Simulation summary

Calculations on K5(AsO4)F2 (No. 38) with r²SCAN yield an electric field gradient V_zz at As of -0.88 ×10²¹ V/m², an asymmetry parameter η of the As EFG tensor of 0.14, a magnitude of the As quadrupole coupling constant of 6.63 MHz, a highest-frequency As NQR line of 3.33 MHz, an electric field gradient V_zz at F of -1.37 ×10²¹ V/m² and an asymmetry parameter η of the F EFG tensor of 0.82.
Calculations on ZrIrSn (No. 189) with r²SCAN yield an electric field gradient V_zz at Zr of -3.72 ×10²¹ V/m², an asymmetry parameter η of the Zr EFG tensor of 0.76, a magnitude of the Zr quadrupole coupling constant of 15.8 MHz, a highest-frequency Zr NQR line of 4.35 MHz, an electric field gradient V_zz at Sn of -3.66 ×10²¹ V/m² and an asymmetry parameter η of the Sn EFG tensor of 0.03.
Calculations on NbVO4 (C2) with r²SCAN+U yield an electric field gradient V_zz at Nb of -4.92 ×10²¹ V/m², an asymmetry parameter η of the Nb EFG tensor of 0.18, a magnitude of the Nb quadrupole coupling constant of 38.1 MHz, a highest-frequency Nb NQR line of 6.33 MHz, an electric field gradient V_zz at V of -5.89 ×10²¹ V/m² and an asymmetry parameter η of the V EFG tensor of 0.61.
Calculations on ZrTa(PO4)3 (R3c) with r²SCAN yield an electric field gradient V_zz at Zr of 3.94 ×10²¹ V/m², an asymmetry parameter η of the Zr EFG tensor of 0.00, a magnitude of the Zr quadrupole coupling constant of 16.8 MHz, a highest-frequency Zr NQR line of 5.03 MHz, an electric field gradient V_zz at Ta of -0.058 ×10²¹ V/m² and an asymmetry parameter η of the Ta EFG tensor of 0.00.
With r²SCAN, we obtain for LiAuCm4O8 (No. 65) an electric field gradient V_zz at Li of 0.33 ×10²¹ V/m², an asymmetry parameter η of the Li EFG tensor of 0.00, a magnitude of the Li quadrupole coupling constant of 0.323 MHz and a highest-frequency Li NQR line of 0.162 MHz.
Calculations on BaSr2In4 (No. 71) with r²SCAN yield an electric field gradient V_zz at Ba of 3.69 ×10²¹ V/m², an asymmetry parameter η of the Ba EFG tensor of 0.86, a magnitude of the Ba quadrupole coupling constant of 21.1 MHz, a highest-frequency Ba NQR line of 11.8 MHz, an electric field gradient V_zz at Sr of 2.03 ×10²¹ V/m² and an asymmetry parameter η of the Sr EFG tensor of 0.58.
Calculations on C6H4B2O4 (No. 61) with r²SCAN+rVV10 yield an electric field gradient V_zz at B of 3.01 ×10²¹ V/m², an asymmetry parameter η of the B EFG tensor of 0.73, a magnitude of the B quadrupole coupling constant of 2.96 MHz and a highest-frequency B NQR line of 1.60 MHz.
With r²SCAN, we obtain for Mo3CrB4 (No. 44) an electric field gradient V_zz at Cr of -2.10 ×10²¹ V/m², an asymmetry parameter η of the Cr EFG tensor of 0.43, a magnitude of the Cr quadrupole coupling constant of 7.61 MHz and a highest-frequency Cr NQR line of 3.92 MHz.
Calculations on FrAcSe2 (R-3m) with r²SCAN+rVV10 yield an electric field gradient V_zz at Fr of -25.7 ×10²¹ V/m², an asymmetry parameter η of the Fr EFG tensor of 0.00, an electric field gradient V_zz at Ac of 11.5 ×10²¹ V/m², an asymmetry parameter η of the Ac EFG tensor of 0.00, an electric field gradient V_zz at Se of 0.35 ×10²¹ V/m² and an asymmetry parameter η of the Se EFG tensor of 0.00.
Calculations on Ca2Co2Ge2C (No. 12) with r²SCAN yield an electric field gradient V_zz at Ca of -0.67 ×10²¹ V/m², an asymmetry parameter η of the Ca EFG tensor of 0.46, a magnitude of the Ca quadrupole coupling constant of 0.662 MHz, a highest-frequency Ca NQR line of 0.139 MHz, an electric field gradient V_zz at Co of 2.91 ×10²¹ V/m² and an asymmetry parameter η of the Co EFG tensor of 0.51.
With r²SCAN, we obtain for pyrargyrite (Ag3SbS3) (R3c) an electric field gradient V_zz at S of 9.37 ×10²¹ V/m², an asymmetry parameter η of the S EFG tensor of 0.10, a magnitude of the S quadrupole coupling constant of 15.7 MHz and a highest-frequency S NQR line of 7.87 MHz.
With r²SCAN, we obtain for CdTiTeO6 (No. 163) an electric field gradient V_zz at Te of 2.00 ×10²¹ V/m², an asymmetry parameter η of the Te EFG tensor of 0.00, an electric field gradient V_zz at O of 9.23 ×10²¹ V/m², an asymmetry parameter η of the O EFG tensor of 0.57, a magnitude of the O quadrupole coupling constant of 5.72 MHz and a highest-frequency O NQR line of 1.62 MHz.
With r²SCAN, we obtain for CuScSnSe3 (No. 62) an electric field gradient V_zz at Cu of -0.96 ×10²¹ V/m², an asymmetry parameter η of the Cu EFG tensor of 0.47, a magnitude of the Cu quadrupole coupling constant of 5.11 MHz, a highest-frequency Cu NQR line of 2.65 MHz, an electric field gradient V_zz at Sc of 0.59 ×10²¹ V/m² and an asymmetry parameter η of the Sc EFG tensor of 0.90.
Calculations on Y4Sb2TeSe (No. 10) with r²SCAN+rVV10 yield an electric field gradient V_zz at Te of -3.84 ×10²¹ V/m², an asymmetry parameter η of the Te EFG tensor of 0.45, an electric field gradient V_zz at Se of -2.00 ×10²¹ V/m² and an asymmetry parameter η of the Se EFG tensor of 0.78.
With r²SCAN, we obtain for BaPdGaAl (No. 160) an electric field gradient V_zz at Ba of -9.83 ×10²¹ V/m², an asymmetry parameter η of the Ba EFG tensor of 0.00, a magnitude of the Ba quadrupole coupling constant of 56.1 MHz, a highest-frequency Ba NQR line of 28.1 MHz, an electric field gradient V_zz at Pd of 5.51 ×10²¹ V/m² and an asymmetry parameter η of the Pd EFG tensor of 0.00.
With r²SCAN+U+rVV10, we obtain for RbNaMnBr4 (No. 11) an electric field gradient V_zz at Rb of -2.62 ×10²¹ V/m², an asymmetry parameter η of the Rb EFG tensor of 0.06, a magnitude of the Rb quadrupole coupling constant of 8.46 MHz, a highest-frequency Rb NQR line of 4.23 MHz, an electric field gradient V_zz at Na of -0.58 ×10²¹ V/m² and an asymmetry parameter η of the Na EFG tensor of 0.11.